First-principles data

r2SCAN predicts that a Ga atom (bonded to 5 O at 1.89 to 1.98 Å) in InGaZnO₄ quenched into the amorphous state at 3 K ps⁻¹ (pristine structure from quench run 7) (remark: such values missed their lab check; a learned potential made the glass) has a quadrupole coupling C_Q of ⁷¹Ga of -14.8 MHz and a field-gradient asymmetry η of 0.68. RPBE//r2SCAN+rVV10 predicts that the removal of one surface atom as InCl3(g) on initially bare bixbyite-type In₂O₃(111) after O → 2 Cl exchange at 3.4 O sites per nm² (cell area 1.78 nm²) (remark: not checked against measurements; a rebuilt layer, which a real surface needn't reach; an upper bound) has a removal energy (at the easiest site found, with any ligands taken from the surface) of 1.67 eV. HSE06 on r2SCAN+rVV10 geometries predicts that Y_Hf–V_O pair at the 180° (110) DW in polar o-phase Hf₀.₅Zr₀.₅O₂ (Pca2_1) (with the tetragonal pattern reversed and the polar layers in register, cations ordered in planes that alternate along c, charge +1, defect at (0, 0, 0) and (0.25, -0.25, -0.25) of the non-polar parent's cell, 3-fold O site, one defect per 74 Å² of wall, wall moving with oxygen crossing the cation plane) (remark: not checked against measurements; depends on the cell's width) has a barrier for the same area of wall without the defect of 0.283 eV. ωB97M-V//PBE0-D3(BJ) gives gaseous RuCp2 a ground-state spin multiplicity of 1.